Simulation summary

According to DFT (r2SCAN), CuLiS [Pnma, No. 62] has an enthalpy of formation of -0.82 eV/atom.